First-principles data

Task: estimate the PBEsol ΔSCF on r2SCAN+rVV10 geometries result for a surface O atom (bonded to H and 2 Zr; donating an H bond to S; 0.1 Å above the adsorbate-free surface's top heavy atom) beside reacted BuSH (split into C4H9S (on Zr) and H (on O)) on clean monoclinic ZrO2(-111) slab (0.75 nm⁻² coverage) (remark: its lab check passed, but had no case like this; other products may be lower).
Answer: O 1s core ionization energy (relative to the vacuum level of the surface with no adsorbate, calibrated using one experimental peak) 536.47 eV and O 1s binding energy shift relative to the substrate peak 1.13 eV

Task: estimate the r2SCAN+rVV10 result for the reaction Si-Si + H2 → Si-H + H-Si of one molecule with one Si-Si bond in silicon-rich a-SiN:H ([H] = 13 at.%, cell composition Si52N56H16) (at one 2.37 Å bond picked as typical, with the attacked Si bonded to 2 N and 2 Si, and the leaving Si to 1 H, 2 N and 1 Si at angles of 100°, 114° and 119° to the bond) (remark: this method missed its lab check on reaction energies; the glass is a bond-switching model).
Answer: reaction free energy (25 °C, 1 bar of each gas) 1.26 eV, reaction free energy (400 °C, 1 bar of each gas) 1.77 eV and reaction free energy (900 °C, 1 bar of each gas) 2.45 eV

Q: What does HSE06 on r2SCAN geometries give for an O atom (bonded to 3 In; 3.82 Å from the defect) at an O vacancy with one H 4.0 Å away (charge -1; as H on metal; the missing O was bonded to 2 In and 2 Zn; the metals nearest to the vacant site are In at 1.3 Å, In at 1.7 Å, In at 2.8 Å, Zn at 3.8 Å and Ga at 3.8 Å) in a-In–Ga–Zn–O with cation ratio In:Ga:Zn = 3:1:2 (remark: such values missed their lab check; a learned potential made the glass; metals trap two of the electrons, and in HSE06 such forms are almost never as stable as charge +1)?
A: The oxygen-17 quadrupolar coupling C_Q is 5.10 MHz.

Q: What does PBE0-D3(BJ)/SMD//B3LYP-D4 with no outer waters give for the aqueous conversion of [Mo(C2O4)(OH)2(H2O)2] (distorted octahedral, triplet, ligand bound by 2 carboxyl O) to [MoO(C2O4)(H2O)2] (square pyramidal, singlet, ligand bound by 2 carboxyl O) (balanced by liquid water; ligand, in any protonation state: oxalate) (remark: not checked against measurements)?
A: The change in standard Gibbs free energy at 25 °C is 16.0 kJ mol⁻¹.

Task: estimate the rev-vdW-DF2 result for N2H4* → NH2NH* + H* on Mo(110) already carrying 12.5 × 10¹⁴ CO/cm² (A = 1.12 nm²) (remark: not checked against measurements).
Answer: energy of reaction with all species adsorbed separately -0.66 eV

Q: What does DFT-PBEsol give for Be-Si co-doped wurtzite AlN with 25% Be and 25% Si on the cation sites (zero external stress, single Al24Be12Si12N48 SQS cell, concerted ferroelectric switching via layered hexagonal geometry) (remark: not checked against measurements)?
A: The ferroelectric switching barrier is 322.5 meV per formula unit, the energy difference between the reversed and initial states at fixed dopant positions is 3.7 meV per formula unit and the P_s along c (ΔP/2) is 146.2 μC cm⁻².

Q: What does HSE06 on r2SCAN+rVV10 geometries give for zinc blende ZnO with Ge on 2.08% of the cation sites and compensating vacancies on 2.08% of the cation sites (stress-free, one quasi-random Zn46GeO48 cell) (remark: this method missed its lab check)?
A: The theoretical energy band gap (counting any defect levels) is 2.2 eV.

Q: What does DFT-r2SCAN give for the complex formed by a substitutional calcium impurity at the hafnium site and a substitutional nitrogen impurity at the oxygen site in monoclinic HfO2 (most favourable atomic arrangement for each defect charge) (remark: not checked against measurements)?
A: The relaxation volume for q = +2, E_F at the VBM is 10.0 Å^3 and the charge-state +2 relaxation volume, Fermi level pinned to the conduction band edge is 11.7 Å^3.

Task: estimate the DFT-r2SCAN result for an O atom (bonded to 3 In; 2.73 Å from the defect) at two interstitial H from a split H2 (charge 0; as one H on metal and a hydroxyl; the metals nearest to either H are In at 1.8 Å, Zn at 2.3 Å, In at 2.6 Å, In at 2.8 Å and In at 3.2 Å) in a-In-Zn-O (cation ratio In:Zn = 5:1) (remark: such values missed their lab check; a learned potential made the glass).
Answer: oxygen-17 quadrupolar coupling C_Q 3.18 MHz and electric field gradient asymmetry parameter 0.58

Q: What does HSE06 ΔSCF on r2SCAN+rVV10 geometries give for a C atom (in C4H12NSi; bonded to 3 H and C; one of 2 alike) of the adsorbed product of the step O-H* + SiH2(NEt2)2 → O-SiH2(NEt2)* + HNEt2 on Ge(100)-(2×1) slab with one OH at the same end of every dimer in a row and one H at the opposite end (0.78 nm⁻² coverage) (remark: its lab check passed, but had no case like this; the product may have lower forms)?
A: The C 1s core ionization energy (relative to the vacuum level of the surface with no adsorbate, calibrated using one experimental peak) is 289.64 eV.

Q: What does r2SCAN+rVV10 give for the reaction Si-Si + NH3 → Si-NH2 + H-Si of one molecule with one Si-Si bond in amorphous SiOₓ with x = 1.75 (modelled as Si40O70) (at one 2.31 Å bond picked as typical, with the attacked Si bonded to 3 O and 1 Si, and the leaving Si to 3 O and 1 Si at angles of 104°, 112° and 113° to the bond) (remark: not checked against measurements; the glass is a bond-switching model; other bonds change too)?
A: The relative energy ΔE of the reactant complex (free gas + empty glass = 0) is 0.40 eV.

Task: estimate the TASK on r2SCAN+rVV10 geometries result for 2H-WS2 (P63/mmc) with Hf on 4.17% of the W sites (7.7×10²⁰ cm⁻³) (bulk layered crystal, periodic array of neutral dopants, at the undoped r2SCAN+rVV10 lattice, no spin-orbit coupling) (remark: not checked against measurements; its carriers just fill a band of the ordered array, and might be free in a random alloy).
Answer: theoretical ΔE_g on doping (host-like band edges) -0.116 eV

Task: estimate the HSE06 on r2SCAN geometries result for an O atom (bonded to 1 Ga and 3 Zn at 1.84 to 2.13 Å) in amorphous Ga-Zn oxide (Ga:Zn = 1:1) (defect-free, quenched sample 6) (remark: such values missed their lab check; a learned potential made the glass).
Answer: oxygen-17 quadrupolar coupling C_Q -3.23 MHz

Task: estimate the r2SCAN+rVV10 result for the etch step *AsH + HF(g) → F (on 1 Ga) + *AsH-H (HF splitting its H-F bond; once the site has reacted with 1 HF) on clean (110) facet of GaAs (simulation box with 1.35 nm² in-plane area) (remark: not checked against measurements).
Answer: pre-reaction adsorption energy (negative = favorable) -0.97 eV and relative energy of the product (separated reactants = 0) -0.07 eV

Q: What does optB86b-vdW on r2SCAN geometries give for indium diffusion by exchange with a vacancy in CoSi2 [Fm-3m] (replacing silicon, with a silicon-site vacancy as its partner) (remark: the same calculation in r2SCAN missed its lab check; may not be converged with the cell's size)?
A: The extrinsic diffusion activation energy (fixed vacancy concentration) is 0.99 eV.

Task: estimate the HSE06 on r2SCAN geometries result for a Ga atom (bonded to 4 O; to 5 O without the defect; 3.01 Å from the defect) at interstitial H (charge +1; as a hydroxyl; nearest metals In at 2.5 Å, Ga at 2.7 Å, In at 2.7 Å, In at 2.8 Å and Ga at 2.9 Å) in a-In-Ga-O (cation ratio In:Ga = 1:1) (remark: such values missed their lab check; a learned potential made the glass; the sign means little, as η is near 1).
Answer: ⁷¹Ga QCC (C_Q) 31.5 MHz